First-principles data

Q: What does HSE06 give for a (101)-oriented surface of La1 Pd4 Sn2 (I4/mcm) (14.6 Å thick film) (remark: doubtful: it includes the strain energy of another functional's geometry)?
A: The surface energy σ is 1.18 J/m².

Task: estimate the LDA result for an As dopant on a Ge site in Ca1 Ge1 Mg1 (P4/nmm) (site fraction 1/8) (remark: doubtful: it includes the strain energy of another functional's geometry).
Answer: substitution energy -0.60 eV

Q: What does r2SCAN give for a neutral Al-on-Zn antisite in Al3 Cr1 O8 Zn2 (R-3m) (28-site supercell)?
A: The mean radial shift ⟨Δr⟩ of the defect's first neighbours (negative if inward) is -0.136 Å and the largest atomic shift in the host crystal is 0.190 Å.

Task: estimate the optB88-vdW result for Cu substituting for Ag in La2AgBi (P4/mmm) (1 in 8) (remark: doubtful: it includes the strain energy of another functional's geometry).
Answer: substitution energy 0.43 eV

Q: What does r2SCAN+SOC give for a (10-10)-oriented surface of Ge1 Mg2 (P-62m) (18.5 Å thick film)?
A: The N(E) within ~0.2 eV of EF is 0.172 states/eV per atom.

Task: estimate the PBEsol result for a neutral As-on-P antisite (site 2 of 4) in As2 Ga1 In5 P4 (P3m1) (36-atom supercell, referenced to the pure elements).
Answer: defect formation enthalpy ΔHf 0.07 eV

Task: estimate the HSE06 result for the (100) surface of Mg2V3O8 (C2/m) (9.8 Å film) (remark: doubtful: the cell isn't fully relaxed).
Answer: calculated E_gap 2.37 eV

Q: What does PET-OMat-S (machine-learned potential) give for a Cu dopant on a Cd site (site 2 of 2) in Be2 Cd2 S7 Zn3 (Cm) (site fraction 1/6)?
A: The substitution energy is 0.86 eV.

Q: What does SevenNet-0 (machine-learned potential) give for SrCa4O5 (C2/m)?
A: The E_f is -2.93 eV/atom.

Task: estimate the r2SCAN result for Cu1 Pd3 Pt2 (P4/mmm).
Answer: lattice parameter a 2.757 Å and c-axis length 11.41 Å

Task: estimate the WC result for Pt substituting for Na in RbNaS (P4/nmm) (1 in 8).
Answer: M_tot per cell 1 μB and largest on-site spin moment 0.459 μB

Task: estimate the r2SCAN result for SrPb2Te2Se (C2) (remark: doubtful).
Answer: mh* (harmonic average over directions) 0.264 m_0

Q: What does SOGGA give for the (010) surface of V3S4 (C2/m) (7.9 Å film) (remark: not the ground state; doubtful)?
A: The workfunction is 4.79 eV.

Q: What does mBEEF give for a (10-10)-oriented surface of Sb2 Sc6 W1 (P-62m) (13.1 Å thick film)?
A: The E_vac − E_VBM is 3.15 eV.

Task: estimate the BLYP result for a (001)-oriented surface of Ag3 Au1 (Cmcm) (4.7 Å thick film) (remark: doubtful: it includes the strain energy of another functional's geometry).
Answer: surface energy σ 0.45 J/m²

Task: estimate the r2SCAN+SOC result for a neutral Ge-on-Ir antisite in Rh3IrGe4 (Pm) (32-atom cell).
Answer: N(E) within ~0.4 eV of EF 0.293 states/eV per atom